Computed values

Crystal; Symmetry; System; Functional; Remark; Atomic volume [A^3/atom]
CaGd2InS; P4/mmm; -; BLYP+U; not the ground state; 31
CaYCd₂; Fm-3m, #225; -; HSE06 hybrid DFT; -; 27
CdZn₅S₄Se₂; P3m1, #156; -; r2SCAN meta-GGA; -; 22
BaAgBiSe₃; P2₁/m, #11; -; MACE-MPA-0+D3(BJ) (machine-learned potential); -; 28
RuAs4; P-1; -; DFT (PBEsol); -; 19
ScPtAgIn; F-43m, #216; -; MACE-MPA-0 (machine-learned potential); -; 19
Al₂BAs₃; I-4m2, #119; -; DFT-LDA; -; 19
Sc₃CoAl₃Si₂; P-62m, #189; -; r²SCAN+rVV10; -; 16
NaMg₂AlTe₄; I-42m, #121; at 1.5 GPa; r2SCAN meta-GGA; doubtful: it relaxed to a cell whose proportions differ from the given one's by over 8%; 33
GaAlNAs; Pmn2₁, #31; -; HSE06 hybrid DFT; -; 16
Na₂AuCl; Fm-3m, #225; -; HSEsol; -; 22
SrH₂PbO₂BrCl; Cm, #8; -; r2SCAN meta-GGA; -; 19